Calculated properties

1. Sc2VInN in P4/mmm, neutral N vacancy, 30-atom cell: r2SCAN+D3(BJ) density of states within about 0.4 eV of the Fermi level 0.524 states/eV per atom, spin polarisation near the Fermi level 11.67 %, net spin moment of the cell 15.74 μB, largest spin moment on one atom 2.056 μB
2. Ni7Sn8 in P2/m, neutral Ni-on-Sn antisite (next to 7 Ni), 30-atom cell: r²SCAN density of states within about 0.4 eV of the Fermi level 0.522 states/eV per atom
3. ZrMoSi in No. 62: LDA density of states within about 0.4 eV of the Fermi level 0.480 states/eV per atom
4. Ba₂Ti₆O₁₃ in No. 12: PBEsol density of states within about 0.4 eV of the Fermi level 0.304 states/eV per atom